DFT results

Calculations on CdGa₄As₄S (space group R3m) with HSE06+D3 yield a net spin moment of 0.0 Bohr magnetons per atom.
Calculations on InAsTe₃ (space group P2₁/m) with rev-vdW-DF2 yield a net spin moment of 0.0 Bohr magnetons per atom.
With r²SCAN, we obtain for Ba₃SnN (space group P6₃/mmc) a net spin moment of 0.2 Bohr magnetons per atom.
Calculations on Ti₅In (space group Cmmm) with r²SCAN yield a net spin moment of 0.0 Bohr magnetons per atom.
With r²SCAN, we obtain for ZrTiMo (space group P4/nmm) (remark: the magnetic order is undecided) a net spin moment of 0.3 Bohr magnetons per atom.
With r²SCAN, we obtain for DyZrPd₆ (space group P4/mmm) (remark: 4f moments left out) a net spin moment of 0.0 Bohr magnetons per atom.
With r²SCAN+rVV10, we obtain for Ac2OsO6 (space group P21/c) a net spin moment of 0.0 Bohr magnetons per atom.
Calculations on ZnGa₂GeN₄ (space group I4̄2m) with r²SCAN yield a net spin moment of 0.0 Bohr magnetons per atom.
Calculations on Pb₂LuTaO₆ (space group I4/m) with HSE06 yield a net spin moment of 0.0 Bohr magnetons per atom.
With HSE06, we obtain for Sr16Cu7FeO28 (space group P1) (remark: the magnetic order is undecided) a net spin moment of 0.1 Bohr magnetons per atom.
Calculations on LaMo₂Si₂C (space group P4/mmm) with r²SCAN yield a net spin moment of 0.0 Bohr magnetons per atom.
Calculations on Li₃Ni₄Si₂ (space group P3̄m1) with r²SCAN yield a net spin moment of 0.0 Bohr magnetons per atom.
Calculations on V(SO₄)₂ (space group P1) with r²SCAN+U (remark: the magnetic order is undecided) yield a net spin moment of 0.1 Bohr magnetons per atom.
With r²SCAN, we obtain for MnFeB (space group C2/m) a net spin moment of 0.0 Bohr magnetons per atom.
With r²SCAN, we obtain for Ag8Zn4Sc3NbF28 (space group P1) a net spin moment of 0.0 Bohr magnetons per atom.
With r²SCAN, we obtain for Nb2BeGe (space group Amm2) a net spin moment of 0.0 Bohr magnetons per atom.
With HSEsol, we obtain for Ti₃GeO₈ (space group P2/m) a net spin moment of 0.0 Bohr magnetons per atom.
Calculations on CuIn₁₅Te₈S₁₆ (space group Cm) with HSEsol yield a net spin moment of 0.1 Bohr magnetons per atom.
With PBE0, we obtain for NaSrHf₇O₁₆ (space group P1) (remark: the magnetic order is undecided) a net spin moment of 0.0 Bohr magnetons per atom.
With r²SCAN, we obtain for SrZn₃Ga (space group I4̄m2) a net spin moment of 0.0 Bohr magnetons per atom.
With r²SCAN+rVV10, we obtain for CaAl₂Se₄ (space group Cccm) a net spin moment of 0.0 Bohr magnetons per atom.
Calculations on KCd4Ga5S12 (space group P1) with r²SCAN+rVV10 yield a net spin moment of 0.0 Bohr magnetons per atom.
Calculations on TaRhGa (space group P6₃/mmc) with r²SCAN yield a net spin moment of 0.0 Bohr magnetons per atom.
With HSEsol, we obtain for Tl₂₄MgZn₇Cl₄₀ (space group I4̄m2) a net spin moment of 0.0 Bohr magnetons per atom.
With r²SCAN+rVV10, we obtain for AgUBr6 (space group C2) (remark: the magnetic order is undecided) a net spin moment of 0.0 Bohr magnetons per atom.
Calculations on Bi4CdSe7 (space group P-3m1) with r²SCAN+rVV10 yield a net spin moment of 0.0 Bohr magnetons per atom.
With r²SCAN+rVV10, we obtain for Cd3TeSe2 (space group Cc) a net spin moment of 0.0 Bohr magnetons per atom.
Calculations on IrGa₁₅Si₈Te₈ (space group C2) with r²SCAN+rVV10 yield a net spin moment of 0.0 Bohr magnetons per atom.
With r²SCAN, we obtain for LaYSiO₄(CN₂) (space group P2₁/c) a net spin moment of 0.0 Bohr magnetons per atom.
With r²SCAN, we obtain for ThP₂S₆ (space group P4₂/m) a net spin moment of 0.0 Bohr magnetons per atom.
Calculations on InIrO₄ (space group P2/c) with r²SCAN+rVV10 yield a net spin moment of 0.0 Bohr magnetons per atom.
With r²SCAN, we obtain for NaCaLuF₆ (space group Imm2) a net spin moment of 0.0 Bohr magnetons per atom.